DFT results

According to r2SCAN+rVV10, a nitrogen adatom on tantalum (100) has a shortest distance to an Ta atom at the transition state of the lowest-barrier hop of 1.97 Å, a transition-state height above the clean surface's topmost atom, for the lowest-barrier hop of 0.43 Å, a net atomic charge from Bader analysis at the saddle of the easiest hop of -1.57 e and a Hirshfeld spin moment (absolute value) of the diffusing adatom at the top of the lowest hopping barrier of 0.00 μ_B.